DFT results

* C8H6N2O2Se4 (P-1), in the C8H6N2O2S4 lattice: r2SCAN+D3(BJ)-ATM hole effective mass (harmonic mean over directions) 0.418 m₀
* S2As2O9 (P2_1/c), at 2 GPa: r2SCAN+D3(BJ) (remark: doubtful) hole effective mass (harmonic mean over directions) 2.082 m₀
* C6H3Cl3 (C2/c), at 4 GPa: rVV10 hole effective mass (harmonic mean over directions) 1.383 m₀
* fluorobenzoic acid (P2_1): r2SCAN+D3(BJ) (remark: doubtful) hole effective mass (harmonic mean over directions) 3.505 m₀